Calculated properties

slab model of the orthorhombic Pca21 Hf$_{0.5}$Zr$_{0.5}$O$_{2}$ (110) surface (free-standing, 7 cation layers), polar axis: c, ordering: alternate Hf and Zr planes, adsorbates: none | LDA on r2SCAN+rVV10 geometries (remark: not checked against measurements) | surface energy (mean of both faces): 1.92 J/m² | relative energy ΔE referenced to monoclinic P21/c bulk: 675.0 meV per cation | parent bulk phase energy with the monoclinic (P21/c) bulk set to zero: 43.9 meV per cation | abs(E$_{vac}$(top face) − E$_{vac}$(bottom face)): 0.14 eV
slab model of the orthorhombic Pca21 HfO$_{2}$ (100) surface (free-standing, 6 cation layers), c-axis polarization, 4 H$_{2}$O added to each side of the slab, in-plane cell area 25 Å² | r2SCAN+rVV10 (remark: this method missed its lab check) | surface energy (mean of both faces, relative to the crystal and free H2O at 0 K): -1.10 J/m² | average adsorption energy E$_{ads}$ per H$_{2}$O molecule, referenced to the clean slab (negative if favourable): -1.219 eV
a free-standing (0001) film of 2 cation layers cut from wurtzite (P63mc) ZnO, 2×2 cell, with 2 × (OH⁻ added on the positive face and H⁺ added on the negative face) per 36 Å² cell | LDA on r2SCAN+rVV10 geometries (remark: not checked against measurements) | surface energy (mean of both faces, relative to the crystal and free H2O at 0 K): 0.46 J/m² | energy relative to bulk wurtzite (P63mc) and isolated H$_{2}$O at 0 K: 257.7 meV per cation
(110) slab in vacuum with 10 cation layers cleaved from bulk rock-salt MgO (space group Fm-3m), 2×2 cell, with 1 × (O replaced by 2 Cl) on each face per 50 Å² cell | PBEsol on r2SCAN+rVV10 geometries (remark: not checked against measurements) | surface energy (mean of both faces, relative to the crystal and free HCl and H2O at 0 K): 1.40 J/m² | energy relative to the bulk rock salt (Fm-3m) phase and free HCl and H2O at 0 K: 217.1 meV per cation | E$_{sub}$ per substitution of 2 Cl for one O on the pristine slab, using HCl and producing H$_{2}$O (negative when energetically favoured): -2.975 eV | abs(E$_{vac}$(top face) − E$_{vac}$(bottom face)): 0.01 eV
free-standing (111) slab of monoclinic (P21/c) ZrO$_{2}$ with 5 cation layers, under +3% biaxial strain, clean surfaces | r2SCAN+rVV10 (remark: not checked against measurements) | surface energy (mean of both faces, relative to the equally strained crystal): 1.64 J/m² | energy relative to the unstrained bulk monoclinic (P21/c) phase: 593.8 meV per cation | energy of the corresponding bulk at the same strain with respect to unstrained monoclinic (P21/c) bulk: 56.5 meV per cation | abs(E$_{vac}$(top face) − E$_{vac}$(bottom face)): 0.00 eV
Ni2Al3 [P-3m1], (11-21) surface, outer planes as cut: Ni/Al/Al/Ni at depths of 0.0/0.4/0.9/1.3 Å, axes: 4.0 × 4.0 × 4.9 Å | r2SCAN+rVV10//rev-vdW-DF2 (remark: not checked against measurements) | surface energy (at mid-range chemical potentials): 2.57 J/m²
a free-standing (100) film of 8 cation layers cut from θ (C2/m) Al2O3, indexed on a 11.8 × 2.9 × 5.6 Å cell, bare | PBEsol on r2SCAN+rVV10 geometries (remark: not checked against measurements) | surface energy (mean of both faces): 0.73 J/m² | energy relative to the bulk α (corundum, R-3c) phase: 187.7 meV per cation | energy of the crystal that it was cut from relative to the bulk α (corundum, R-3c) phase: 94.7 meV per cation | abs(E$_{vac}$(top face) − E$_{vac}$(bottom face)): 0.00 eV
hexagonal elemental ruthenium (Ru) [P6$_{3}$/mmc], (3$\bar{1}$$\bar{2}$0) facet, non-reconstructed, misoriented from (10$\bar{1}$0), terraces capped by a narrowly spaced plane pair, energetically preferred edge termination at the PBEsol level, its lowest-coordination site being Ru with 7 nearest neighbors | DFT (PBEsol) (remark: not checked against measurements) | surface energy: 3.81 J/m²